Computed values

## NiAu2In (P4/mmm), neutral Ni vacancy, 32-atom cell, from the pure elements
SevenNet-l3i5 (machine-learned potential) results
ΔEf: 0.1 eV

## Ba2P (Cmce, orthorhombic)
SCAN+rVV10 results
density of states within about 0.4 eV of the Fermi energy: 0.536 states/eV per atom